HISS gives an extra carbon atom in an interstitial position near the SiO2/SiC(1-100) boundary (4H polytype) (0.6 Å into amorphous SiO2 from interface 2, bonded to 1 O + 1 Si at charge +2 and to 3 Si at charge -2) (remark: one site in one model; includes a wider rearrangement of the stack; the same calculation in HSE06 missed its lab check) an effective correlation energy U (charge 0) of 2.23 eV.